When Ag diffusion along the (11-21)[1-100] symmetric tilt grain boundary in hcp Ru is calculated with DFT-PBEsol (remark: the same calculation in r2SCAN missed its lab check), the segregation energy relative to the most stable site in bulk Ru (negative = favourable) is -0.47 eV. We ran LAK on r2SCAN geometries on an O atom (bonded to 4 In; 2.98 Å from the defect) at an O vacancy holding one H (charge +1; as H on metal; the missing O was bonded to 2 In and 2 Ga; nearest metals Ga at 1.9 Å, In at 2.1 Å, In at 2.3 Å, Ga at 2.5 Å and Ga at 3.7 Å) in amorphous oxide of In and Ga in the atomic ratio 1:2 (remark: such values missed their lab check; a learned potential made the glass; the structure isn't a minimum in HSE06) and found that its ¹⁷O C_Q is -2.80 MHz. When a substitutional S impurity at the C site adjacent to a substitutional vanadium impurity at the Si site in 4H-silicon carbide (P63mc) (4H polytype, charge 0, spin 3/2, on the quasi-cubic site of C and the quasi-cubic site of Si, about Cs symmetry, nucleus: Si with 4 C at 1.83 to 1.93 Å, 2.68 Å from the atom with the most spin) is calculated with DD-PBE0 on HSE06 geometries, the ∫(ρ↑ − ρ↓) dV over the atom's Voronoi cell is 0.036 electrons. When Pt at an Ta site in a-TaB2 (site average) is calculated with DFT-r2SCAN (remark: not checked against measurements; a learned potential made the glass; some hops differ from the host atom's; only 2 sites gave a value; sites were chosen for an easy hop of the host's atom), the defect-pair binding energy with a neighbouring V_Ta (positive: attractive, negative: repulsive) is 0.19 eV and the activation energy of the vacancy hop relative to that of Ta itself (difference in barriers minus vacancy binding) is -1.80 eV. We ran optB86b-vdW on a 6-layer stack of MoS2 in AbA BcB CaC AbA CaC BcB stacking (stacking written from the bottom layer up, anion sites capitalized) (remark: not checked against measurements) and found that its valence band maximum with respect to the top-surface vacuum level is -5.413 eV and its EC − E_vac,top is -4.485 eV. When a polar o-phase (Pca21) Hf0.5Zr0.5O2 (111) layer between two grounded Ir (111) contacts (6 cation planes thick, ordered alloy, fcc Ir strained to fit the film, abrupt single-domain model, polarization counted from cubic fluorite, with 1/2 O removed and 1/2 N added for each outermost cation at its top interface, polarized away from the top interface) is calculated with LDA on r2SCAN+rVV10 geometries (remark: not checked against measurements), the n-type Schottky barrier shift at the top interface with respect to the stoichiometric case is -0.13 eV. We ran r2SCAN+rVV10 on (Na, Y)-codoped w-ZnO with Na on 16.7% and Y on 16.7% of cation sites (zero stress, single Zn32Na8Y8O48 SQS, homogeneous polarization switching via the nonpolar h-BN-like phase) (remark: this method missed its lab check; real films switch at far lower fields) and found that its intrinsic coercive field for forward switching, from the steepest slope of the energy path is 8.5 MV/cm and its backward intrinsic coercive field (maximum-slope estimate from the switching path) is 7.1 MV/cm. We ran r2SCAN on r2SCAN+rVV10 geometries on an F atom (bonded to C; one of 2 alike) of intact adsorbed CHF3 on clean monoclinic ZrO2(-111) slab (surface concentration Γ = 0.75 nm⁻²) and found that its ground-state Bader charge of F is -0.66 e, its Bader charge on F in the core-hole state, including the charge of the hole is 0.09 e, its number of electrons gained by the adsorbate on core-hole formation from Bader analysis, which overestimates the charge transfer is 0.10 and its range of initial-state F 1s core-level shifts among like atoms (max − min) is 0.18 eV. We ran RPBE on r2SCAN geometries on Sb_Zr in orthorhombic zirconium disilicide (Cmcm) (Δμi ≤ 0 and vacancy E_f ≥ 0 as the only bounds on the rich limits, no limits from other compounds) (remark: not checked against measurements) and found that its Sb impurity formation energy in the Zr-rich limit, referenced to bulk Sb is 4.71 eV and its Sb impurity formation energy in the Si-rich limit, referenced to bulk Sb is 3.05 eV. We ran HSE06 on r2SCAN+rVV10 geometries on Pca2₁ HfO2 with 12.5% Y on cation sites, compensated by vacancies on 3.12% of O sites (in-plane cell vectors of the polar phase's (111) plane scaled by -2% biaxial strain, own orientation of lowest energy, one special quasi-random Hf28Y4O62 cell) (remark: not checked against measurements) and found that its total energy relative to the ferroelectric orthorhombic (Pca2_1) film is -0.3 meV per formula unit. We ran DFT-HSE06 on V_Ge near the interface of SiO2 on strain-relaxed Si0.25Ge0.75(001) (depth in Si0.25Ge0.75 = 6.1 Å relative to interface 2, first-shell neighbours 3×Ge, 1×Si) (remark: one site in one model; this method missed its lab check) and found that its thermodynamic charge-state transition energy (0/-1) from the valence band top of Si0.25Ge0.75 is 0.18 eV, its trap level (0/-1) below EC of Si0.25Ge0.75 is 0.65 eV, its trap energy ET − EV for the 0/-1 transition, with respect to the a-SiO2 valence band is 4.55 eV and its EC − Et (0/-1, a-SiO2) is 2.92 eV. We ran rev-vdW-DF2 on CH3F* dissociation to CH3* + F* on the (110) face of Al-terminated D0₂₃ (ZrAl3-type) ZrAl3 (remark: not checked against measurements) and found that its ΔrE for separately adsorbed species is -2.44 eV. When the recoil ejection of OH from the surface of OH-bearing amorphous HfO2 with 6.7 OH per nm² (OH recoiling as a unit along the outward normal, bound to the surface by 2 O–Hf bonds, its O initially 1.41 Å below the uppermost atom, 1.19 nm² supercell at 0 K) is calculated with DFT-r2SCAN (remark: a learned potential made the glass), the average O-Hf bond length to the surface before the kick is 2.17 Å, the pre-kick O-H bond length in the group is 0.96 Å, the Σq_Bader of the group before the kick is -0.69 e, the Bader charge on the kicked O atom before the kick is -1.33 e and the mean Bader charge on the bonded Hf neighbors before the kick is 2.65 e. We ran DFT-HSE06 on Hf0.75Zr0.25O2:Si (6.25 cat%) in the monoclinic P21/c phase (zero external stress, random alloy modelled by one Hf23Zr7Si2O64 SQS) (remark: not checked against measurements) and found that its mean high-frequency relative permittivity is 4.25. We ran BEEF-vdW on rev-vdW-DF2 geometries on an ordered monolayer of the phosphonic acid C18H39O3P (R-PO(OH)2 → RPO3H* + H*, R = octadecyl, H* on a surface anion) on bare tetragonal SrTiO3(001), SrO-ended (3.3 molecules/nm², 1 per cell) (remark: not checked against measurements; protons moved, so the layer isn't quite the equation's product; includes a rearrangement of the surface) and found that its per-molecule reaction energy ΔEr (from the uncoated surface and gaseous reactant, ΔEr < 0 favorable) is -4.17 eV. We ran HSE06-D3(BJ) on r2SCAN+rVV10 geometries on one H2 molecule on free-standing monolayer h-BN with a triangular 16-atom hole (ten B and six N) whose 12 rim atoms are replaced by O (upper-side physisorbed state, the relaxed defect's two faces being inequivalent and one denoted upper) and found that its calculated zone-center energy gap in a periodic sheet of 112 atoms is 6.05 eV. When MgZnO2 (Pmc21) with In on 3.12% of the Zn sites (6.6×10²⁰ cm⁻³) (ordered alloy, periodic array of neutral dopants, at the undoped r2SCAN lattice, no spin-orbit coupling) is calculated with DFT-r2SCAN (remark: not checked against measurements), the calculated Eg (undoped host) is 2.659 eV. When an H atom (neighbours Ga at 1.56 Å (which has 3 O), Ga at 2.08 Å (4 O); nearest O at 2.39 and 2.51 Å) at an O vacancy with one H 3.0 Å away (charge +1; as H on metal; the missing O was bonded to 2 In and 2 Ga; the metals nearest to the vacant site are In at 2.2 Å, Ga at 2.4 Å, Ga at 2.4 Å, In at 2.8 Å and Ga at 3.4 Å) in amorphous In-Ga oxide (In:Ga = 1:1) is calculated with HSE06 on r2SCAN geometries (remark: such values missed their lab check, which had only other elements; a learned potential made the glass), the quadrupolar coupling C_Q(²H) is 0.077 MHz and the asymmetry parameter of the nuclear quadrupole interaction is 0.21. When planar-constrained hexagonal h-Zn0.67Mg0.33O doped with Ti on 4.17% of cation sites and charge-balanced by 4.17% cation vacancies (zero external stress, random alloy modelled by one Zn28Mg16Ti2O48 SQS) is calculated with r2SCAN+rVV10, the effective coordination number of oxygen is 4.4 and the average bond length of O is 2.018 Å. When Pt_Al in cubic ordered Ga0.25Al0.75P (P-43m) (ordered alloy) is calculated with DFT-HSE06 (remark: a charge may not be stable), the most positive stable charge is 2 e. When gaseous Mo(NtBu)Br2 (name: dibromo(tert-butylimido)molybdenum) is calculated with binary-encounter-Bethe (BEB) theory on G0W0 levels//ωB97X-D3(BJ) (remark: not checked against measurements), the total ionisation cross section σ_ion for 70 eV electrons is 27.3 Å², the total ionisation cross section σ_ion for 100 eV electrons is 26.1 Å², the total ionisation cross section σ_ion for 200 eV electrons is 20.3 Å², the total ionisation cross section σ_ion for 500 eV electrons is 11.7 Å² and the total ionisation cross section σ_ion for 1000 eV electrons is 7.03 Å². We ran rev-vdW-DF2 on an ordered monolayer of the carboxylic acid C7HF5O2 (R-COOH → RCOO* + H*, R = pentafluorophenyl, H* on a surface anion) on bare SnO2(110) in the rutile structure (1.86 molecules/nm², 2 per cell) (remark: this kind of calculation missed its lab check; sensitive to the slab's thickness) and found that its molecular layer thickness, taken as the vertical distance from the uncoated surface's top atom to the layer's top atom, H not counted is 5.5 Å. When V-substituted ZnO (P63mc, Zn-site dopant fraction 1.39%, dopant density 5.9×10²⁰ cm⁻³) (host at its undoped r2SCAN lattice constants, with an ordered array of neutral impurities) is calculated with DFT-r2SCAN (remark: not checked against measurements), the change in Fermi level penetration into the conduction band caused by the spin–orbit interaction (undoped host, rigid-band model, matched electron concentration) is 0.000 eV. We ran DFT-HSE06 on a regular Si-Si bond with added H and F near the interface of Si4O5N2 on Si(001) (Si side of interface 1, d = 1.0 Å) (remark: one site in one model) and found that its total spin magnetic moment (q = +2) is 0.00 Bohr magnetons. When the reaction Ti(CH3CH(CH3)O)4* → Ti(CH3CH(CH3)O)3* + CH3CH(CH3)O* on Si-terminated C54-TiSi2(111) precovered with 7.7 CH3 per nm² (1.82 nm² surface supercell) is calculated with harmonic transition-state theory on RPBE//rev-vdW-DF2 (remark: the surface itself rearranges; the layer rearranges into a higher form than its reference, and a lower one may exist; a lower path, on which other bonds change too, may exist; may be too fast, as any rise to the separated fragments isn't counted), the log₁₀ of the reaction probability per gas-surface collision at 300 °C, without blocking by the layer is -59.4. We ran DFT-r2SCAN on Sn diffusing along the Rh(111)/TiN(111) CSL interface (Ti termination) (surface cell ratio 16:13, misorientation 13.9°, ε1 = -0.4% and ε2 = -0.4% in TiN) (remark: this method missed its lab check; an idealized interface; metastable, as the host can rebuild around the defect) and found that its Em of the Sn–vacancy complex on Rh sites, ∥ [-101] is 1.93 eV and its Em of the Sn–vacancy complex on Rh sites, ∥ [1-21] is 1.93 eV. We ran r2SCAN molecular dynamics on a recoiling Ga atom in InGaAs2 (CuAu-ordered zinc blende structure, bonded to 4 As, 144-atom cell at 0 K, kicked along [0.32 -1 -0.62], 23° from pointing at a bonded neighbour, on a line that passes 1.0 Å from the As atom 2.3 Å ahead, one trajectory after a recoil of 24.8 eV) and found that its elapsed time t at peak PE is 179.2 fs, its PKA displacement at the potential energy maximum is 3.54 Å, its d_min(As–As) reached in the cell is 2.09 Å, its closest approach between any arsenic atom and any gallium atom in the cell is 1.64 Å, its closest approach between any arsenic atom and any indium atom in the cell is 2.17 Å and its d_min(Ga–Ga) reached in the cell is 2.23 Å. When HfS2 in space group P-3m1 doped to 1.7×10²¹ cm⁻³ with V on the Hf sublattice (11.1% of sites) (layered bulk, neutral dopants in a periodic supercell, undoped r2SCAN+rVV10 lattice parameters, without SOC) is calculated with LAK on r2SCAN+rVV10 geometries (remark: not checked against measurements; the valence band edge is ill-defined), the ΔE on doping, lowest split VBM level (majority spin) is 0.043 eV, the majority-spin spectral weight of the lowest VBM sublevel is 66 %, the energy shift on doping of the second-lowest component of the split valence band maximum in the majority-spin channel is 0.088 eV and the majority-spin spectral weight of the second-lowest VBM sublevel is 33 %. When near-interfacial nitrogen vacancy in the Si2N2O/Si(001) system (z = 1.4 Å into a-Si2N2O (z = 0 at interface 1), bonding neighbors: 3 Si) is calculated with TASK (remark: one site in one model; shallow levels aren't counted), the most stable charge state over the full Si bandgap is 1 e. We ran PBEsol on HSE06 geometries on the Ga_Al–V_Al center in θ-alumina (charge -2, spin 1/2, on the Al site with 4 O at a mean 1.77 Å and the Al site with 4 O at a mean 1.77 Å, about C1 symmetry, nucleus: Al with 6 O at 1.81 to 2.09 Å, part of the defect, 6.33 Å from the atom with the most spin) (remark: the isotropic part lacks core polarization) and found that its ²⁷Al isotropic hyperfine coupling constant is -1.25 MHz and its b(²⁷Al) = (A∥ − A_iso)/2 is 0.07 MHz. We ran DFT-HSE06 on the La_Zr–La_Zr center in ordered Hf0.5Zr0.5O2 (Pc) (polar orthorhombic phase, Hf and Zr in alternate (001) planes, charge -1, spin 1/2, about C1 symmetry, nucleus: O with 1 O at 2.06 Å, 2 Hf at 2.17 to 2.36 Å and 2 Zr at 2.23 to 2.27 Å, 2.06 Å from the atom with the most spin) (remark: this charge is never the stable one) and found that its PAW-sphere p spin population of the atom is 0.348 electrons. We ran harmonic transition-state theory on rev-vdW-DF2 on the reaction RuF5* + AlH3* → AlH3F* + RuF4* on the Al/Ru-terminated RuAl(110) surface (remark: this method missed its lab check on barriers) and found that its log10 of the reverse rate coefficient in s⁻¹ per surface site at 300 °C, for unit coverages of the reacting species is 0.4.